[PET-OMAD-S (machine-learned potential)] SnGePb4 (Cm) (remark: without LO-TO splitting): highest zone-center phonon frequency = 189 cm⁻¹
[HSE] V7AlN2 (Fm-3m) (remark: without LO-TO splitting): highest zone-center phonon frequency = 739 cm⁻¹